Calculated properties

Task: estimate the r²SCAN result for monoclinic In2O16P4Sr3 (P2_1/c, No. 14).
Answer: elastic constant (C11) 53.1 GPa, elastic constant (C12) 14.7 GPa, elastic constant (C13) 44.8 GPa, elastic constant (C22) 81.2 GPa, elastic constant (C23) 29.7 GPa and elastic constant (C33) 164 GPa

Task: estimate the r²SCAN result for monoclinic Ge4MoNb (C2/m, No. 12).
Answer: elastic constant (C11) 357 GPa, elastic constant (C12) 91.9 GPa, elastic constant (C13) 55.8 GPa, elastic constant (C22) 267 GPa, elastic constant (C23) 124 GPa and elastic constant (C33) 301 GPa

Task: estimate the r²SCAN result for Ti2PdCu (P4/mmm).
Answer: elastic constant (C11) 173 GPa, elastic constant (C12) 122 GPa, elastic constant (C13) 131 GPa, elastic constant (C33) 215 GPa, elastic constant (C44) 84.5 GPa and elastic constant (C66) 75.5 GPa

Q: What does r2SCAN+rVV10 give for KBiMgBr6 (P312)?
A: The elastic constant (C11) is 36.0 GPa, the elastic constant (C12) is 20.0 GPa, the elastic constant (C13) is 12.3 GPa, the elastic constant (C33) is 16.6 GPa, the elastic constant (C44) is 8.1 GPa and the elastic constant (C15) is 3.7 GPa.

Task: estimate the r²SCAN result for orthorhombic YZn3 (Pmmn, No. 59).
Answer: elastic constant (C44) 48.7 GPa, elastic constant (C55) 56.3 GPa and elastic constant (C66) 50.9 GPa

Q: What does r²SCAN give for monoclinic F6Sr2Zn (P2_1/c, No. 14)?
A: The elastic constant (C46) is 2.4 GPa.

Task: estimate the r²SCAN result for CaNb2S4 (Pbcm).
Answer: elastic constant (C44) 25.3 GPa, elastic constant (C55) 61.5 GPa and elastic constant (C66) 39.1 GPa

Task: estimate the r²SCAN result for monoclinic Al4In2La3 (C2/m, No. 12).
Answer: elastic constant (C44) 50.4 GPa, elastic constant (C55) 39.5 GPa, elastic constant (C66) 49.7 GPa, elastic constant (C15) -17.4 GPa, elastic constant (C25) -3.6 GPa and elastic constant (C35) -15.3 GPa

Task: estimate the r²SCAN result for monoclinic Si4W3Zr2 (P2_1/c, No. 14).
Answer: elastic constant (C46) -6.2 GPa

Task: estimate the r2SCAN+rVV10 result for orthorhombic CaIn2Te4 (Cccm, No. 66).
Answer: elastic constant (C44) 4.3 GPa, elastic constant (C55) 15.6 GPa and elastic constant (C66) 18.3 GPa

Q: What does r2SCAN+rVV10 give for SrSnTeSe (Pmm2)?
A: The elastic constant (C44) is 7.7 GPa, the elastic constant (C55) is 34.1 GPa and the elastic constant (C66) is 11.4 GPa.

Task: estimate the r²SCAN result for TiPd9Cu2 (P4/mmm).
Answer: elastic constant (C11) 225 GPa, elastic constant (C12) 158 GPa, elastic constant (C13) 161 GPa, elastic constant (C33) 222 GPa, elastic constant (C44) 85.8 GPa and elastic constant (C66) 85.4 GPa

Q: What does r²SCAN give for rhombohedral B2S4Sr (R-3, No. 148)?
A: The elastic constant (C15) is 1.0 GPa.

Task: estimate the r²SCAN result for CuAl2Se4 (I-42m).
Answer: elastic constant (C11) 60.5 GPa, elastic constant (C12) 44.3 GPa, elastic constant (C13) 28.9 GPa, elastic constant (C33) 66.8 GPa, elastic constant (C44) 27.6 GPa and elastic constant (C66) 28.3 GPa

Q: What does r²SCAN give for tetragonal NaNbO3 (P4/mbm, No. 127)?
A: The elastic constant (C11) is 237 GPa, the elastic constant (C12) is 77.1 GPa, the elastic constant (C13) is 70.9 GPa, the elastic constant (C33) is 463 GPa, the elastic constant (C44) is 89.5 GPa and the elastic constant (C66) is 177 GPa.

Q: What does r²SCAN give for Ta2AgZn (Cmm2)?
A: The elastic constant (C11) is 202 GPa, the elastic constant (C12) is 152 GPa, the elastic constant (C13) is 136 GPa, the elastic constant (C22) is 220 GPa, the elastic constant (C23) is 87.4 GPa and the elastic constant (C33) is 196 GPa.

Task: estimate the r2SCAN+U result for monoclinic O9P3W (Cc, No. 9).
Answer: elastic constant (C11) 99.1 GPa, elastic constant (C12) 38.1 GPa, elastic constant (C13) 24.0 GPa, elastic constant (C22) 105 GPa, elastic constant (C23) 45.7 GPa and elastic constant (C33) 64.5 GPa

Q: What does r2SCAN+U give for MgFeV(P2O7)2 (P1)?
A: The elastic constant (C11) is 112 GPa, the elastic constant (C12) is 37.6 GPa, the elastic constant (C13) is 36.5 GPa, the elastic constant (C22) is 132 GPa, the elastic constant (C23) is 42.3 GPa and the elastic constant (C33) is 119 GPa.

Task: estimate the r²SCAN result for orthorhombic Au2La3Si4Zn2 (Immm, No. 71).
Answer: elastic constant (C11) 136 GPa, elastic constant (C12) 59.3 GPa, elastic constant (C13) 60.2 GPa, elastic constant (C22) 174 GPa, elastic constant (C23) 68.2 GPa and elastic constant (C33) 171 GPa

Task: estimate the r²SCAN result for monoclinic PdSc2Zn6 (C2/m, No. 12).
Answer: elastic constant (C44) 40.2 GPa, elastic constant (C55) 23.7 GPa, elastic constant (C66) 45.8 GPa, elastic constant (C15) -24.5 GPa, elastic constant (C25) 12.9 GPa and elastic constant (C35) 8.5 GPa

Task: estimate the r2SCAN+rVV10 result for monoclinic As3Sr (C2/m, No. 12).
Answer: elastic constant (C11) 84.6 GPa, elastic constant (C12) 30.2 GPa, elastic constant (C13) 31.6 GPa, elastic constant (C22) 101 GPa, elastic constant (C23) 11.6 GPa and elastic constant (C33) 82.0 GPa

Q: What does r2SCAN+rVV10 give for rhombohedral Nb3S8Ta (R-3m, No. 166)?
A: The elastic constant (C11) is 162 GPa, the elastic constant (C12) is 40.6 GPa, the elastic constant (C13) is 10.5 GPa, the elastic constant (C33) is 49.5 GPa, the elastic constant (C44) is 7.7 GPa and the elastic constant (C14) is 0.1 GPa.

Q: What does r2SCAN+rVV10 give for monoclinic Cs2FN2 (C2/m, No. 12)?
A: The elastic constant (C44) is 17.5 GPa, the elastic constant (C55) is 20.2 GPa, the elastic constant (C66) is 9.3 GPa, the elastic constant (C15) is -8.8 GPa, the elastic constant (C25) is 9.9 GPa and the elastic constant (C35) is -0.5 GPa.

Task: estimate the r²SCAN result for hexagonal B2Fe3Zr (P6/mmm, No. 191).
Answer: elastic constant (C11) 328 GPa, elastic constant (C12) 76.4 GPa, elastic constant (C13) 149 GPa, elastic constant (C33) 287 GPa and elastic constant (C44) 114 GPa

Q: What does r2SCAN+rVV10 give for triclinic AuF12Sb2 (P-1, No. 2)?
A: The elastic constant (C44) is 11.5 GPa, the elastic constant (C55) is 15.3 GPa, the elastic constant (C66) is 5.3 GPa, the elastic constant (C14) is -2.3 GPa, the elastic constant (C15) is -2.1 GPa and the elastic constant (C16) is -1.6 GPa.

Q: What does r2SCAN+rVV10 give for triclinic C12H14Cl2N2OS (P-1, No. 2)?
A: The elastic constant (C24) is 1.1 GPa, the elastic constant (C25) is 3.2 GPa, the elastic constant (C26) is 2.6 GPa, the elastic constant (C34) is 1.2 GPa, the elastic constant (C35) is 1.9 GPa and the elastic constant (C36) is -0.6 GPa.

Q: What does r²SCAN give for orthorhombic Ca2CuSr (Cmcm, No. 63)?
A: The elastic constant (C11) is 32.1 GPa, the elastic constant (C12) is 16.3 GPa, the elastic constant (C13) is 20.1 GPa, the elastic constant (C22) is 28.2 GPa, the elastic constant (C23) is 16.8 GPa and the elastic constant (C33) is 22.5 GPa.

Task: estimate the r²SCAN result for CsRe3O6F10 (P-1).
Answer: elastic constant (C24) 2.3 GPa, elastic constant (C25) -0.3 GPa, elastic constant (C26) -0.4 GPa, elastic constant (C34) -0.6 GPa, elastic constant (C35) -0.9 GPa and elastic constant (C36) 0.5 GPa

Task: estimate the r2SCAN+rVV10 result for C2H13NO12Se2U (P-1).
Answer: elastic constant (C44) 8.2 GPa, elastic constant (C55) 14.2 GPa, elastic constant (C66) 9.3 GPa, elastic constant (C14) -1.3 GPa, elastic constant (C15) -6.9 GPa and elastic constant (C16) 2.3 GPa

Task: estimate the r2SCAN+rVV10 result for triclinic C24H32CuN8O4S2 (P-1, No. 2).
Answer: elastic constant (C24) 1.8 GPa, elastic constant (C25) 1.6 GPa, elastic constant (C26) 4.6 GPa, elastic constant (C34) 5.0 GPa, elastic constant (C35) -0.3 GPa and elastic constant (C36) -0.9 GPa

Q: What does r²SCAN give for monoclinic Al2Ga4Zn5 (C2/m, No. 12)?
A: The elastic constant (C46) is -1.3 GPa.

Q: What does r2SCAN+rVV10 give for hexagonal GaLa3MgSe7 (P6_3, No. 173)?
A: The elastic constant (C11) is 92.2 GPa, the elastic constant (C12) is 27.8 GPa, the elastic constant (C13) is 43.3 GPa, the elastic constant (C33) is 60.7 GPa and the elastic constant (C44) is 32.8 GPa.